r2SCAN+D4 predicts that IrTe6I3 (No. 167) has a ΔE for I(s) release of 0.33 eV per atom. r2SCAN+rVV10 gives KAuI3 (No. 14) a ΔE for I(s) release of 0.13 eV per atom and a mass fraction released as I in the first step of 41.2 %.